Crystal, Symmetry, Theory, Result
LaTh₂NbO₈(110) slab, I4̄2m, DFT (r2SCAN), γ_surf 1.22 J m⁻²
Ti₁₃Sn₈N₇, R3̄m, "r2SCAN, harmonic", "lowest optical phonon frequency ω_opt(Γ) in r2SCAN (< 0 if imaginary) 22 cm-1; r2SCAN frequency of the highest-lying Γ phonon before the LO-TO correction 571 cm-1; lowest cell-doubling phonon frequency (r2SCAN, negative if imaginary) 12 cm-1; softest unstable phonon frequency calculated with the r2SCAN functional (negative, or 0 if there is none) 0 cm-1; upper limit of the r2SCAN phonon spectrum 571 cm-1; ⟨ωph⟩ (r2SCAN) 265 cm-1"